{"formula": "YAs3O9", "sg": "#9", "xc": "r²SCAN", "elastic modulus c11 [GPa]": 75.8, "elastic modulus c12 [GPa]": 23.4, "elastic modulus c13 [GPa]": 13.0, "elastic modulus c22 [GPa]": 56.2, "elastic modulus c23 [GPa]": 21.0, "elastic modulus c33 [GPa]": 39.7}
{"formula": "SmRbS2", "sg": "#166", "case": "at 300 K", "xc": "r2SCAN+rVV10", "a-axis lattice thermal conductivity of a single 100 nm grain [W m⁻¹ K⁻¹]": 3.5, "lattice thermal conductivity along the b axis within a single 100 nm grain [W m⁻¹ K⁻¹]": 3.5, "phonon thermal conductivity in the c direction inside one 100 nm grain [W m⁻¹ K⁻¹]": 1.8}
{"formula": "InScSe2", "sg": "#166", "xc": "HSE06", "clamped-ion dielectric permittivity ε(∞)": 9.87, "index of refraction": 3.14, "birefringence magnitude": 0.300, "reflectance in the transparent region below the gap": 0.267, "α_el [Å³ per formula unit]": 17.8}
{"formula": "MgHg2Se2S", "sg": "Cmc21", "case": "electrons", "xc": "r2SCAN + SOC", "remark": "The undoped crystal's own electrons and holes change the coefficient by 10 μV/K or more up to 10¹⁸ per cm³ at 900 K, and the second set's often at heavier doping and lower temperature too. Those values hang on the gap, and on giving electrons and holes the same relaxation time. r2SCAN usually makes a gap too narrow. HSE06 gives these bands a gap of 1.21 eV", "Seebeck coefficient S at room temperature and doping concentration 1e+18 cm⁻³ [uV/K]": -214, "Seebeck coefficient S at room temperature and doping concentration 1e+19 cm⁻³ [uV/K]": -74, "Seebeck coefficient S at room temperature and doping concentration 1e+20 cm⁻³ [uV/K]": -23}